Compound  Space group  Theory  Product of resistivity and electron mean free path along the least favourable axis [×10⁻¹⁶ Ω m²]
Ca$_{2}$FeSn$_{2}$ intermetallic  C2/m, #12  r²SCAN  169